Simulation summary

Calculations on the aqueous cleavage of the Si-Ge bond of Si(GeH3)(OH)2-GeH3 (a cluster model of SiGe) by F⁻ (3 further explicit waters, etchant at 1 mol/L, associative path) with DLPNO-CCSD(T)/CBS//B3LYP-D4 plus ωB97M-V/SMD solvation (remark: this method missed its lab check) yield a Gibbs energy of the product complex relative to the separated reactants (25 °C) of -68.5 kJ/mol.
With B2GP-PLYP-D3(BJ)//ωB97X-D3(BJ), we obtain for the removal of SiCl3 from gaseous Si(SiCl3)Cl2 to leave SiCl2 (remark: not checked against measurements) a bond dissociation energy at 0 K of 1.61 eV.
With rev-vdW-DF2, we obtain for the reaction Ir(hfac)(CO)2* + O* → Ir(hfac)(CO)* + CO2* on Ir(111) (hfac: hexafluoroacetylacetonate) (remark: this method puts whole depositions too far uphill) a reaction energy (each species adsorbed separately) of 0.63 eV.
Calculations on Nb at the Si position in sinoite (disilicon dinitride oxide) with DD-RSH-CAM (remark: less sure for a partly filled d or f shell; the carriers may be the host's own; a charge may not be stable; the host's gap may be too wide; this method missed its lab check) yield a transition level above valence band (-2/-3) of 7.62 eV and a transition level below conduction band (-2/-3) of 0.49 eV.
Calculations on an adatom of Te on free-standing monolayer 2H-WS2 with r2SCAN+rVV10 (remark: such values missed their lab check) yield a transition level above valence band (+1/0) of -0.23 eV, a transition level below conduction band (+1/0) of 2.20 eV, a transition level relative to the vacuum level (+1/0) of -6.18 eV, a transition level above valence band (0/-1) of 2.31 eV, a transition level below conduction band (0/-1) of -0.34 eV and a transition level relative to the vacuum level (0/-1) of -3.64 eV.
With r2SCAN+rVV10, we obtain for the band of the rock of NH2 bonded to Si (3 modes per cell) at the reacting site before the step N-H* + Hf(OMe)4 → N-Hf(OMe)3* + MeOH on β-Si3N4(0001) with 6.0 NH2 and 6.0 NH per nm² (1.5 nm² cell) (remark: less sure, as it couples to atoms that were held) a share of the named motion in the band of 72 %.
Calculations on wurtzite AlN with Gd on 16.7% of the cation sites ((0001) film at 0% biaxial strain, one quasi-random Al40Gd8N48 cell, single domain) with PBEsol (remark: the same calculation in r2SCAN+rVV10 missed its lab check) yield a piezoelectric constant d33,f of a clamped film (along its normal) of 6.18 pm/V.
With HSE06, we obtain for Ni at the In position in c-diindium trioxide (on the In site with 6 O neighbours at a mean 2.18 Å, net spin 1 μB at charge 0 and 2 μB at charge -1) a mass-weighted displacement ΔQ between the charge states (0/-1) of 2.32 amu^½ Å and a largest displacement of an atom between the charge states (0/-1) of 0.20 Å.
With HSE06, we obtain for S-site Hf in free-standing 2H-MoS2 single layer a most stable charge with Fermi level in mid gap of 0.00 e, a highest stable charge of 1 e and a lowest stable charge of 0.00 e.
With transition-state theory on r2SCAN+rVV10, we obtain for the reaction Si-O + NH3 → Si-NH2 + H-O of one molecule with one Si-O bond in fluorosilicate glass (SiOF) with 7 atomic percent fluorine (model composition Si36F8O68) (at one 1.63 Å bond picked for a low transition state and for a low product, with the attacked Si bonded to 4 O, and the leaving O to 2 Si at an angle of 123° to the bond) (remark: not checked against measurements; the glass is a bond-switching model; other bonds change too; no tunnelling or back reaction) a log10 of the rate per bond in s⁻¹ (in equilibrium with the gas at 1 bar, 400 °C) of 1.2 and a log10 of the rate per bond in s⁻¹ (in equilibrium with the gas at 1 bar, 900 °C) of 2.7.
With optB88-vdW//rev-vdW-DF2, we obtain for NH2 adsorbed on Ru(0001) precovered with 1.3 chd per nm² (1.59 nm² cell, chd: 1,3-cyclohexadiene) (remark: the same calculation in rev-vdW-DF2 missed its lab check on clean surfaces; the search may have missed a lower arrangement of the layer) a formation energy (against NH3(g) and H2(g)) of -0.63 eV.
With rev-vdW-DF2, we obtain for AlH3I on Al-terminated gamma-TiAl(110) (remark: this method missed its lab check; a bond is so stretched that an adsorbate may be little more than its pieces) a formation energy (against Al(s), HI(g) and H2(g)) of -2.58 eV.
With ωB97X-D3(BJ), we obtain for gaseous Mg(EtCp) (name: (ethylcyclopentadienyl)magnesium) a Hirshfeld charge on the Mg atom of 0.25 e, a Hirshfeld charge on the ethylcyclopentadienyl ligand of -0.25 e, a Hirshfeld spin population on the Mg atom of 0.92 and a Hirshfeld spin population on the ethylcyclopentadienyl ligand of 0.09.
Calculations on a threefold-coordinated Ga with a dangling bond, bonded to two As and one O, near the interface of Al2O3 on the cation-terminated In0.5Ga0.5As(001) surface (0.5 Å into the In0.5Ga0.5As from interface 2, the lower cation-terminated (001) face of In0.5Ga0.5As against Al2O3, total charge +1, reaction: Ga-H + H on an anion → bare Ga + H2) with HISS + transition-state theory with a kT/h prefactor (remark: one path at one site in one model; not checked against measurements) yield a log10 of the zero-point-corrected forward rate per second (at 125 °C) of 0.7, a log10 of the zero-point-corrected forward rate per second (at 400 °C) of 5.9, a log10 of the zero-point-corrected reverse rate per second (at 125 °C) of 8.2 and a log10 of the zero-point-corrected reverse rate per second (at 400 °C) of 10.4.
Calculations on WO(CH3)F3* → WOF3* + CH3* on W(110) with rev-vdW-DF2 (remark: this method missed its lab check) yield an activation barrier from the adsorbed reactant of 0.55 eV.
Calculations on a proton bound to O at the 180° domain wall on (11-20) in wurtzite ZnO (the armchair inversion boundary, charge +1, one defect per 116 Å² of wall) with r2SCAN+rVV10 yield a shortest bond of H (at its best place at the wall) of 0.97 Å, a Bader charge of H (at its best place at the wall) of 0.55 e, a shortest bond of H (in its preferred domain) of 0.97 Å and a Bader charge of H (in its preferred domain) of 0.53 e.
Calculations on the nearest metal to an H on metal at interstitial H (charge -1) in a-In–Ga–Zn–O with cation ratio In:Ga:Zn = 2:1:2 with r2SCAN ΔSCF (remark: not checked against measurements; a learned potential made the glass; some sites include a lasting rearrangement of the glass; most sites probably have a lower form) yield a scatter (1σ) of the core-level Zn 2p binding-energy shift (over 9 sites where that is Zn) of 0.38 eV.
With rev-vdW-DF2//r2SCAN+rVV10, we obtain for the reaction O-H* + MoOCl4 → O-MoOCl3* + HCl on amorphous SiO2 with 4.1 OH per nm² (1.45 nm² cell) (remark: r2SCAN+rVV10 missed its lab check on barriers; one patch of a glass that a learned potential made; the slab has a lower form) an activation barrier (from the adsorbed state) of 0.49 eV and a transition-state energy (relative to the separated reactants) of -0.28 eV.
With r2SCAN+rVV10, we obtain for Hf adatom on a free-standing 1T-SnS2 monolayer with a nearest-neighbour S divacancy across the layer, one vacancy in the top and one in the bottom face (where it lands, in a periodic sheet of 46 atoms) a highest filled level relative to the vacuum (on the atom's side) of -6.07 eV and a lowest empty level relative to the vacuum (on the atom's side) of -4.86 eV.
With r2SCAN+rVV10, we obtain for EtSH adsorbed on 4H-SiC(0001), with one OH on each top Si atom (coverage 1.02 per nm², intact) (remark: not checked against measurements; an idealized termination) an adsorption energy (negative if bound) of -0.38 eV.
With PBEsol, we obtain for a cluster of 4 Ag atoms on adsorbate-free Ge(100) in the p(2×2) buckled-dimer reconstruction (unreacted with the surface) (remark: the same calculation in r2SCAN+rVV10 missed its lab check; may include a change of the surface itself; an atom lies within the surface) an energy of the heaped or upright form less the flat-lying form of 0.57 eV.
With rev-vdW-DF2, we obtain for substitutional Ta on one Al site 5.8 Å below the Al-terminated RuAl(100) surface a height of Ta above the clean surface's top atoms of -5.77 Å, a displacement of Ta from the lattice site of 0.03 Å, a distance from Ta to the nearest Ru of 2.63 Å, a distance from Ta to the nearest Al of 3.00 Å, a Bader charge of Ta of 1.25 e and a largest displacement of a host atom of 0.07 Å.
With r2SCAN, we obtain for interstitial H next to interstitial O in zinc-blende SiGe (F-43m) (an ordered alloy, in its lowest form at each charge) (remark: not checked against measurements) a lowest principal value of the elastic dipole (positive if it expands the crystal) (charge -1, Fermi level at the valence band top) of 1.1 eV, a middle principal value of the elastic dipole (positive if it expands the crystal) (charge -1, Fermi level at the valence band top) of 2.4 eV and a highest principal value of the elastic dipole (positive if it expands the crystal) (charge -1, Fermi level at the valence band top) of 14.7 eV.
Calculations on the reaction O-H* + MoO2Cl2 → O-MoO2Cl* + HCl at a full inhibitor layer of trimethoxy(propyl)silane (bound by Si(nPr)(OMe)3 + H* → SiC5H13O2* + CH4O; 1.8 per nm²) on TiN(111), with a full layer of O in the places of the next N, and H on one O in three (1.62 nm² cell, gas at 10 Pa) with transition-state theory on rev-vdW-DF2//r2SCAN+rVV10 (remark: not checked against measurements; from a constrained structure, not a true saddle; other bonds change too; the adsorbed precursor is ionized, so this holds only at about one per cell; the products lie above the transition state; with estimated vibrations) yield a Arrhenius activation energy of the reaction from the adsorbed state (400 °C) of 0.53 eV and a log10 of the rate constant of the reaction from the adsorbed state in s⁻¹ (400 °C) of 8.0.
Calculations on TaCp(CO)2 adsorbed on Si-terminated TaSi2(10-12) with RPBE//rev-vdW-DF2 (remark: the same calculation in rev-vdW-DF2 missed its lab check; the surface itself rearranges) yield a formation energy (against Ta(s), CH4(g), H2O(g) and H2(g)) of 9.19 eV.
Calculations on strontium-doped Hf0.5Zr0.5O2 in the polar Pca2_1 phase, Sr on 3.12% of cation sites with compensating V_O on 1.56% of O sites ((001) film at +1% biaxial strain, one quasi-random Zr16Hf15SrO63 cell) with PBEsol (remark: not checked against measurements) yield a lattice constant a of 5.305 Å, a lattice constant b of 5.090 Å and a lattice constant c of 5.049 Å.
Calculations on the Ruddlesden–Popper (RP) compound Sr4Ti3O10 ((001) film at +0.5% biaxial strain, space group Cmc21, the ideal Ruddlesden-Popper cell's axes a ≤ b) with PBEsol (remark: the same calculation in PBEsol on the r2SCAN+rVV10 structure missed its lab check; its symmetry isn't settled) yield an optical permittivity along a of 5.71, an optical permittivity along b of 5.71 and an optical permittivity along c of 5.52.
With ωB97M-V/SMD//B3LYP-D4, we obtain for the aqueous cleavage of the Ga-O bond of Ga(OH)2(H2O)-OGa(OH)2(H2O) (a cluster model of Ga2O3) by acid hydrolysis with H3O⁺ (3 further explicit waters, etchant at 1 mol/L, hydrolysis) (remark: this method missed its lab check; the metal has fewer neighbors than in many solids, so may react far more easily than its film; the metal may hold too few waters; ωB97M-V's barriers on metals are below measured ones; forms with a further bridge, which can be much lower, were left out) a gas-phase electronic part of the Gibbs energy barrier at 25 °C of 46.0 kJ/mol, a continuum solvation part of the Gibbs energy barrier at 25 °C of -1.7 kJ/mol, a zero-point part of the Gibbs energy barrier at 25 °C of -7.0 kJ/mol, a thermal enthalpy part of the Gibbs energy barrier at 25 °C of -0.8 kJ/mol and an entropic (-TΔS) part of the Gibbs energy barrier at 25 °C of 0.1 kJ/mol.
Calculations on interstitial molecular H2 in amorphous In-Ga-Zn-O with In:Ga:Zn of 5:1:6 (mean over sites beside voids) with HISS (remark: a learned potential made the glass; not checked against measurements) yield a lowest single-hop barrier (charge 0, from H2 to one H on metal and a hydroxyl) of 0.54 eV and a lowest single-hop barrier (charge 0, H2 moves to another place) of 1.09 eV.
Calculations on an O atom (bonded to 1 In and 3 Zn; 3.59 Å from the defect) at an O vacancy (charge +2; the missing O was bonded to 1 In and 3 Zn; nearest metals Zn at 2.4 Å, Zn at 2.4 Å, Zn at 2.4 Å, In at 2.6 Å and Zn at 3.1 Å) in amorphous In-Ga-Zn oxide (In:Ga:Zn = 1:1:4) with r2SCAN (remark: such values missed their lab check; a learned potential made the glass; includes a lasting rearrangement of the glass) yield a quadrupole coupling C_Q of ¹⁷O of -2.82 MHz and a field-gradient asymmetry η of 0.30.
Calculations on interstitial H in a-InGaZnO4 cooled at a rate of 3 K ps⁻¹ (168-atom sample no. 1, Fermi level at the conduction band minimum, against ½H2) with r2SCAN (remark: a learned potential made the glass; not checked against measurements; includes a lasting rearrangement of the glass) yield a formation energy at the most stable site (charge -1, as a hydroxyl beside two trapped electrons) of 0.42 eV.
Calculations on the (10-10) 180° domain wall in R3c LiNbO3 (the X wall) with r2SCAN+rVV10 yield a wall width 2ξ of a tanh profile of 2.1 Å.